First-principles data

r2SCAN+rVV10//rev-vdW-DF2 gives the reaction CH3OH* → CH3* + OH* on Mo(321) precovered with 2.7 CH2CHCH2 per nm² (1.11 nm² cell) (remark: the same calculation in rev-vdW-DF2 missed its lab check on clean surfaces' barriers; a structure isn't fully relaxed; any barrier to entering the layer is left out) an ETS − E(gas-phase reactant) of -0.15 eV.